DFT results

When Co5Lu (#191) is calculated with GGA-PBEsol, the DOS within ~0.2 eV of EF is 1.551 states/eV per atom, the degree of spin polarisation around EF is -76.32 % and the largest atomic spin magnetic moment is 1.477 μB.
When F4H2K3Sc (#12) is calculated with HSE, the calculated Eg (direct) is 5.384 eV.
We ran HSE on N-Nb2O5 ((001) plane strained biaxially by +1%) and found that its average electron effective mass is 0.70 m₀. As measured, unstrained Nb2O5 (phase not stated) has an electron mass of 3 m_e (density-of-states).
When C2H14F4O5TeZr (#2) is calculated with HSE06+D3(BJ), the calculated energy gap is 5.73 eV.
We ran r²SCAN on Ta2Mo5 (I4/mmm) and found that its mean atomic volume is 16.2 Å³/atom.
We ran HSE on AgAsC2Mn4 (#187) and found that its degree of spin polarisation around EF is 24.51 % and its largest atomic spin magnetic moment is 3.734 μB.
We ran OFR2 on Tl2AgRhCl6 (Fm-3m) and found that its average electron effective mass is 0.44 m₀.
We ran r²SCAN on AlCu2InS2Se2 (#1) (pressure: 3 GPa) and found that its mean atomic volume is 20.5 Å³/atom.